First-principles data

[r2SCAN] Rh2CuIn (Fm-3m): states at the Fermi level = 0.75 per eV per atom